With PBE, we obtain for Ba₃HfTi₂O₉ (barium hafnium titanium oxide) (space group P4/mmm, tetragonal) (+2% [001] uniaxial strain, lateral dimensions fixed) an electron band mass of 0.68 m₀. Calculations on YLuAl₂O₆ (yttrium lutetium aluminum oxide) (space group I4̄2m, tetragonal) with r2SCAN yield a lowest ω_opt(Γ) (< 0 if imaginary) of -190.5 cm⁻¹. Calculations on NaFeO₂ (sodium iron oxide) (space group R3̄m, rhombohedral) (magnetic ordering: ferromagnetic) with LDA yield a largest local magnetic moment (spin contribution) of 0.848 μ_B. Measurements on NaFeO2 (β, Pna21) find an ordered moment of 4.2 μB (for Fe, 290 K). With MACE-MPA-0 (machine-learned potential), we obtain for CoPtNi intermetallic (space group P3m1, trigonal) a V/N of 13.0 Å3/atom. With PBEsol, we obtain for Ge₂Si (space group I4̄m2, tetragonal) (biaxial ε∥ = +1%, (001) plane) a lowest ω_opt(Γ) (< 0 if imaginary) of 79.46 cm⁻¹. With PBEsol, we obtain for Mg₄Ir₁₀CoNiB₄ (space group P4/m, tetragonal) (biaxial ε∥ = -2.4%, (001) plane) a D(E) averaged from about 0.4 eV below to about 0.4 eV above EF of 0.598 states/eV per atom, a spin polarization ratio near the Fermi energy of -10.04 %, a largest local magnetic moment (spin contribution) of 1.654 μ_B, a strain energy Es of 21.55 meV per atom and a mean in-plane normal stress in the tension-positive convention of -11.76 GPa. With LDA, we obtain for Ta₆NbC₇ (tantalum niobium carbide) (space group Immm, orthorhombic) (remark: doubtful: it includes the strain energy of another functional's geometry) an E_form of -0.72 eV atom⁻¹. Calculations on 2H-CuGaO₂ (biaxial ε∥ = -1.5%, (0001) plane) with PBE yield a cell length a of 2.976 angstrom, a lattice parameter c of 11.64 angstrom, a density of 6.147 g/cc, a mean nearest-neighbor separation of 1.908 angstrom, a shortest O nearest-neighbour distance of 1.875 angstrom and a largest O–ligand distance in the first coordination shell of 2.006 angstrom. Measurements on unstrained CuGaO2 (R-3m) find a density of 6.034 g/cm³ (X-ray). Calculations on SnSi₅ (tin silicide) (space group P3m1, trigonal) with RPBE yield a computed Eg (direct) of 0.382 eV. Calculations on GePb4C (space group Cm) with PBEsol yield a V/N of 28.6 Å3/atom. With PBE, we obtain for AuCo4GaS8 (space group F-43m) a compression modulus of 109 GPa. With r2SCAN, we obtain for Si2CGe (space group P-4m2) (+1% uniaxial strain along [110]) (remark: doubtful: the gap is so narrow that the bands may be crossed or inverted) a computed Eg (direct) of 0.037 eV.